First-principles data

As measured, unstrained BaTiO3 (tetragonal, P4mm) has a band gap of 3.2 eV.
Q: What does HSEsol give for tetragonal perovskite barium titanate ((100) biaxial strain, ε = +2.4%)?
A: The calculated band gap is 3.23 eV.

Measurements on Ga0.5In0.5Sb (alloy, F-43m) find a band gap of 0.34 eV.
Task: estimate the PBE0 result for GaInSb2 (P3m1) (remark: doubtful: the step to a band edge, which was taken from another method's bands, may not hold here).
Answer: calculated band gap 0.78 eV

Q: What does hybrid DFT (HSE06) give for a free-standing 2D crystal of Pb$_{2}$SSe (+0.5% in-plane biaxial strain)?
A: The calculated band gap is 1.84 eV.

Q: What does DFT (LDA) give for Ge$_{11}$Si (Cm) (remark: doubtful: the gap is so narrow that the bands may be crossed or inverted)?
A: The calculated band gap is 0.07 eV.